Calculated properties

## InGaZnO₄ (amorphous, quench rate = 3 K/ps), O atom (bonded to 3 In and 1 Zn at 2.13 to 2.20 Å), defect-free, quenched sample 5
r2SCAN with semicore states results
remark: such values missed their lab check; a learned potential made the glass
¹⁷O quadrupole coupling constant (C_Q): -2.77 MHz

## clean molybdenum (110) surface, reaction Mo(cht)(CO)3 → Mo(cht)(CO)2* + CO* (Mo(cht)(CO)3 = tricarbonyl(cycloheptatriene)molybdenum) at a full inhibitor layer of pyridine (bound by pyridine → C5H4N* + ½ H2; 4.6 per nm²), 1.54 nm² cell
r2SCAN+rVV10 results
remark: not checked against measurements; a spectator ligand has slipped on or left its metal; from a constrained structure, not a true saddle; the inhibitors move aside, over an unknown barrier; the top may be a constrained point on the way into the layer
apparent barrier (transition state vs. separated reactants): 2.39 eV
change in transition-state energy due to the inhibitor (inhibited − uninhibited, most favorable site on each): 8.00 eV

## mono-H-terminated Si(100)-(2×1) (one H bonded to each dimer atom), etch step (*Si)2(*SiH)SiH + Cl2(g) → (*Si)(*SiH)SiHCl + *SiCl (Cl2 breaking the Si-Si back bond), 1.18 nm² cell
HSE06-D3(BJ)//r2SCAN+rVV10 results
remark: not checked against measurements; other bonds change too
E(product) − E(separated reactants): -2.13 eV

## a-Si₃N₄ with an areal density of 4.3 per nm² for NH₂ and 4.3 per nm² for NH, reaction [C6H5S]* + HfCp(NMe2)3 → NMe2* + [C6H5S]Hf(C5H5)(NMe2)2 (HfCp(NMe2)3 = (cyclopentadienyl)tris(dimethylamido)hafnium) at a full inhibitor layer of benzenethiol (bound by PhSH + NH2* → C6H5S* + NH3; 3.4 per nm²), 1.16 nm² cell
optB88-vdW//r2SCAN+rVV10 results
remark: not checked against measurements; from a constrained structure, not a true saddle; its edge-sharing tetrahedra may be unusually reactive; one patch of a glass that a learned potential made; the slab has a lower form
apparent barrier (transition state vs. separated reactants): 4.74 eV
activation barrier relative to the adsorbed state: 5.73 eV

## one added water molecule (whole or as two hydroxyls) in amorphous In-Zn oxide (In:Zn = 1:3), at a site beside a void where it rests at charge 0 as two hydroxyls, with O bonded to Zn at 2.01 Å, Zn at 2.04 Å, Zn at 2.06 Å, and O bonded to Zn at 2.04 Å, Zn at 2.08 Å, Zn at 2.09 Å
DD-PBE0 results
remark: a learned potential made the glass; not checked against measurements, and a related check on crystals missed; one site in one model
energy of the hydroxyl pair with respect to the undissociated molecule: -1.25 eV

## a-SiO₂ (4.1 Si-CH₃/nm²), Cl atom (bonded to Al) of intact adsorbed AlMe2Cl, coverage 0.69 per nm²
r2SCAN ΔSCF on r2SCAN+rVV10 geometries results
remark: its lab check passed, but had no case like this; one small patch, and a learned potential made the glass
Cl 2p3/2 core-level binding energy (CLBE, from the surface's pre-adsorption vacuum level, aligned to one measured peak): 203.27 eV

## m-HfO₂(-111) fluorinated to 18.3 F per nm², reaction HfBr* + 3 F* → Hf vacancy + HfF3Br(g) at a top Hf atom (originally bonded to already come out onto the surface, 6.3 Å from its site, and has 6 F), in a rebuilt form of the surface, 1.31 nm² cell
HSE06-D3(BJ)//r2SCAN+rVV10 results
remark: not checked against measurements; the surface has many rebuilt forms, and lower ones may exist; the surface is metastable, as it has a lower form
energy to desorb the etch product: 2.86 eV

## clean TiN(100) slab, C atom (bonded to 3 H and C; one of 2 alike) of intact adsorbed tricarbonyl(2,3-dimethylbutadiene)ruthenium, coverage 0.86 per nm²
r2SCAN ΔSCF on r2SCAN+rVV10 geometries results
remark: its lab check passed, but had no case like this; the hole is probably overscreened in this small cell; a charge-transfer final state, so the main line may lie higher
C 1s core-level binding energy (CLBE, Fermi-level reference, aligned to one measured peak): 285.93 eV

## Ru(C₂H₄) on the (10-15) surface of ruthenium
rev-vdW-DF2 results
nearest-neighbour distance from adsorbate Ru to surface Ru: 2.50 Å
nearest-neighbour C_ads–Ru_surf distance: 2.46 Å
max. Ru-C bond length (adsorbate): 2.22 Å
max. C-H bond length (adsorbate): 1.12 Å
C–C bond distance in the adsorbate: 1.46 Å

## (0001)-oriented wurtzite AlN between shorted (110)-oriented palladium electrodes, 8 cation planes thick, fcc Pd strained to fit the film, abrupt single-domain model, planes counted from the interface that the polarization points away from
r2SCAN+rVV10 results
remark: not checked against measurements
average cation Bader charge in cation layer 7: 2.39 e
average cation Bader charge in cation layer 8: 2.30 e

## wurtzite GaN (P6₃mc, hexagonal), Ga-site Cd, charge -1
HSE06 hybrid DFT results
Cd-N bond length (3 nearest N atoms): 2.16 Å
harmonic cadmium–nitrogen stretch constant for the 3 closest nitrogen atoms: 7.7 eV/Å²
4th shortest Cd–N interatomic distance: 2.18 Å
bond-stretching force constant k between Cd and its 4th closest N atom: 7.0 eV/Å²

## hydrogen interstitial near the interface of nitrided SiO₂ on polar 4H-SiC surfaces, 4.9 Å into the 4H-SiC from interface 1, the Si face, (0001), of 4H-SiC against nitrided SiO2, bonded to 1 C + 1 Si at charge +1, bonded to 4 Si at charge -1
r2SCAN meta-GGA results
remark: one site in one model; shallow levels aren't counted; its depth differs with its charge
lowest-formation-energy charge state with the Fermi level at the valence band edge of 4H-SiC: 1 e
stable charge q for a Fermi energy at the 4H-SiC conduction-band edge: -1 e